{"formula": "TaNbAsBi", "sg": "Pmm2", "xc": "r2SCAN meta-GGA", "lowest optical phonon at the zone centre (negative if imaginary) [cm⁻¹]": 45.29}
{"formula": "In₃GaP₃As", "sg": "Pm", "case": "P = 4 GPa", "xc": "PET-MAD-S 1.6 (machine-learned potential)", "lowest optical phonon at the zone centre (negative if imaginary) [cm⁻¹]": 54.10}
{"formula": "tetrachloroplumbane", "sg": "I4̄2m", "case": "P = 1.5 GPa", "xc": "HSE06+D3", "lowest optical phonon at the zone centre (negative if imaginary) [cm⁻¹]": 69.94}
{"formula": "MgZn5Se6", "sg": "P3m1", "xc": "r2SCAN meta-GGA", "lowest optical phonon at the zone centre (negative if imaginary) [cm⁻¹]": 30.22, "mean electronic relative permittivity": 5.973, "long-wavelength refractive index (mean over directions)": 2.444}
{"formula": "Nb₄Ru", "sg": "Fmmm", "xc": "r2SCAN meta-GGA", "lowest optical phonon at the zone centre (negative if imaginary) [cm⁻¹]": 81.92}
{"formula": "Y₂IrSi", "sg": "Amm2", "xc": "PET-OMAD-S (machine-learned potential)", "lowest optical phonon at the zone centre (negative if imaginary) [cm⁻¹]": 97.61}
{"formula": "SrZrCo₂", "sg": "P4/mmm", "xc": "HSE06 hybrid DFT", "remark": "doubtful", "lowest optical phonon at the zone centre (negative if imaginary) [cm⁻¹]": 81.64}
{"formula": "Rb₃TeF", "sg": "Pm3̄m", "case": "(001) in-plane biaxial strain of +2%", "xc": "PET-OMAD-S (machine-learned potential)", "lowest optical phonon at the zone centre (negative if imaginary) [cm⁻¹]": 44.30}